Computed values

formula & symmetry & method & result \\
\hline
GaSbS3 & Pnma & r2SCAN+rVV10 & electron effective mass me* along the a direction 0.60 mₑ; electron effective mass along b 0.65 mₑ; me*[001] 1.1 mₑ \\
Fe2Ti3W(PO4)6 & P1 & r2SCAN+U & mean atoms-in-molecules (AIM) basin volume for Fe 11.3 Å3; mean atoms-in-molecules (AIM) basin volume for Ti 7.2 Å3; mean atoms-in-molecules (AIM) basin volume for W 13.1 Å3; mean atoms-in-molecules (AIM) basin volume for P 2.8 Å3; mean atoms-in-molecules (AIM) basin volume for O 15.4 Å3 \\
tetragonal BaMgSn₃ intermetallic & I4mm & r²SCAN & unscreened Drude ħω_p 5.20 eV; lowest of the three principal unscreened plasma energies 1.45 eV; lowest bulk plasmon energy 11.15 eV; solar energy absorption of an opaque layer 41 %; luminous transmittance of a 10 nm thick film 21 %; hyperbolic bandwidth 0.70 eV \\
hexagonal titanium chromium boride (TiCrB₄) & P6/mmm & r²SCAN & Ti magnetic moment -0.08 Bohr magnetons; Cr magnetic moment 2.05 Bohr magnetons \\
monoclinic lithium protactinium sulfide (Li₃PaS₄) & P2/c & r²SCAN & effective mass mn* for electrons 13° away from the c axis 11 mₑ; conduction-band effective mass 13° off the bc-plane normal 17 mₑ \\
tetragonal LaRuSiN & P4/nmm & r²SCAN & reflectivity for light of wavelength 450 nm 34 %; reflectivity for light of wavelength 550 nm 37 %; reflectivity for light of wavelength 633 nm 29 %; reflectivity for light of wavelength 650 nm 28 % \\
Rb2Ag2SrCl6 & C2/m & r2SCAN+rVV10 & formation energy from the elements -1.81 eV/atom \\
tetragonal VNi₁₅Sn₄ intermetallic & P4/mmm & r²SCAN & electronic density of states N(EF) with SO coupling 0.24 per eV per atom \\
cubic Zr₆CuAu intermetallic & Pm-3 & r²SCAN & average volume per atom 20.5 Å³/atom \\
orthorhombic Y₂Ag₃In intermetallic & Fmmm & r²SCAN & Re(ε) at 633 nm -8.1; imaginary part of the dielectric constant at a wavelength of 633 nm 13 \\
monoclinic ScPd₄In intermetallic & C2/m & r²SCAN & electric field gradient Vzz at Sc 1.48 ×10²¹ V/m²; EFG asymmetry (Sc) 0.29; unsigned quadrupole coupling constant (QCC) of Sc 7.87 MHz; highest zero-field quadrupole resonance frequency of the Sc nuclei 1.67 MHz; electric field gradient Vzz at In 1.97 ×10²¹ V/m²; EFG asymmetry (In) 0.05 \\
K4P2O7 & P63/mmc & r²SCAN & ∂Eg/∂p 48.6 meV/GPa; computed band gap volume deformation potential -2.05 eV; computed hydrostatic deformation potential of the lowest direct gap (dE/d ln V) -2.05 eV; bulk modulus (K) 42.1 GPa \\
tetragonal Ti₂MoTc₃ intermetallic & P4/mmm & r²SCAN & unsigned quadrupole coupling constant (QCC) of Mo 0.359 MHz; highest zero-field quadrupole resonance frequency of the Mo nuclei 0.108 MHz \\
monoclinic Th₂MgRuTl intermetallic & P2₁/m & r²SCAN & mean net atomic charge of Th from Bader analysis 1.33 e; mean net atomic charge of Mg from Bader analysis 1.35 e; mean net atomic charge of Ru from Bader analysis -2.02 e; mean net atomic charge of Tl from Bader analysis -1.99 e \\
Sr3Rh4Sb4 & I-43m & r²SCAN & mean atoms-in-molecules (AIM) basin volume for Sr 20.2 Å3; mean atoms-in-molecules (AIM) basin volume for Rh 22.0 Å3; mean atoms-in-molecules (AIM) basin volume for Sb 29.7 Å3 \\
orthorhombic La₃Sc₄Ga₄ intermetallic & Immm & r²SCAN & formation energy from the elements -0.53 eV/atom \\